{"formula": "COOH_ads → CO_ads + OH_ads on ScSi(010) (Sc/Si-term., c < a < b)", "xc": "r2SCAN+rVV10//rev-vdW-DF2", "remark": "not checked against measurements; the program warned about an electronic state", "energy change of the surface reaction, each species adsorbed on its own [eV]": -1.37}
{"formula": "gas-phase ion-pair formation e⁻ + AlMe(O2CH) → AlMe⁺ + O2CH⁻ + e⁻", "xc": "PBE0-D3(BJ)//ωB97X-D3(BJ)", "remark": "not checked against measurements", "minimum energy thermochemically required for the reaction at 0 K [eV]": 8.48}
{"formula": "amorphous InGaZnO4 surface bearing 6.9 OH groups per nm²", "case": "reaction O-H* + O-GaMe2* → (O)2GaMe* + CH4 (later ligand exchange; following O-H* + GaMe3 → O-GaMe2* + CH4; the grafted Ga is bonded to two O of the surface), surface supercell of 1.16 nm²", "xc": "r2SCAN+rVV10", "remark": "this method missed its lab check on barriers; one patch of a glass that a learned potential made; other bonds change too", "activation energy barrier (E_a) [eV]": 1.32, "barrier for the back reaction of the adsorbed products [eV]": 0.97, "overall reaction barrier, maximum energy rise from any state to a subsequent state, including product desorption [eV]": 1.32}
{"formula": "the reaction Mo(C6H6)2* → Mo(cyclo[CCHCHCHCHCH])(C6H6)* + H* on Si-terminated tetragonal MoSi2(112)", "xc": "rev-vdW-DF2", "remark": "this method puts whole depositions too far uphill", "energy change of the surface reaction, each species adsorbed on its own [eV]": -1.95}
{"formula": "polar orthorhombic (Pca21) HfO2 with Sr on 3.12% of the cation sites and compensating vacancies on 1.56% of the O sites", "case": "(001) film at +2% biaxial strain, one quasi-random Hf31SrO63 cell", "xc": "DFT (LDA)", "remark": "not checked against measurements", "direction-averaged clamped-strain static permittivity": 23.4, "out-of-plane static dielectric constant at fixed strain": 23.3, "one third of the trace of the optical dielectric tensor": 5.09, "ε_aa(0) at fixed strain, a being the long axis": 20.8, "static relative permittivity ε_r along the b axis at constant strain": 26.0, "polar-axis (c) static dielectric constant, strain-clamped": 23.3}
{"formula": "AlN(0001), with NH2 on three in four of the top Al atoms and NH3 on the rest", "case": "reaction N-H* + Mo(cht)(CO)3 → N-Mo(CO)3(cht·H)* (Mo(cht)(CO)3 = tricarbonyl(cycloheptatriene)molybdenum), 1.00 nm² cell", "xc": "r2SCAN+rVV10", "remark": "this method missed its lab check on barriers; the polar slab has an unscreened field", "activation energy from the adsorbed state [eV]": 2.70, "ΔE‡ relative to the separated reactants [eV]": 1.97}
{"formula": "CH3CHNHCH3 adsorbed on Rh(111)", "xc": "rev-vdW-DF2", "net Bader charge of the adsorbate [e]": 0.06, "work-function difference between the surface with and without the adsorbate, one adsorbate per 1.01 nm² [eV]": -1.10, "upper end of the adsorbate's harmonic vibrational spectrum [cm⁻¹]": 3307}
{"formula": "CH3C(O)CHCC(a) → CH2C(O)CHCC(a) + H(a) on the Si-terminated (111) face of CoSi2", "xc": "r2SCAN+rVV10//rev-vdW-DF2", "remark": "not checked against measurements; the surface itself rearranges", "energy change of the surface reaction, each species adsorbed on its own [eV]": 0.32}